LC-ωPBE-D3(BJ)/SMD//B3LYP-D4 predicts that the aqueous cleavage of the Hf-O bond of Hf(OH)3-OZr(OH)3 (a cluster model of doped or mixed HfO2) by HF (3 additional explicit water molecules, 1 M etchant, pathway in which the metal first binds the incoming group) (remark: this method missed its lab check; the metal has fewer neighbors than in many solids, so may react far more easily than its film; the metal may hold too few waters; ωB97M-V's barriers on metals are below measured ones; forms with a further bridge, which can be much lower, were left out) has a largest free energy barrier at 25 °C measured from the reactants or any preceding minimum of 74.4 kJ/mol and a common logarithm of the transition-state theory (TST) rate per bond per second in 1 molar etchant at 25 °C of -0.2. r2SCAN+rVV10 predicts that one Cd atom on a freestanding ML h-BN membrane with a single N-site vacancy (V_N) (initial adsorption site, atom arriving from below) (remark: this method missed its lab check) has a z coordinate relative to the sheet's mid-plane of -2.74 angstrom.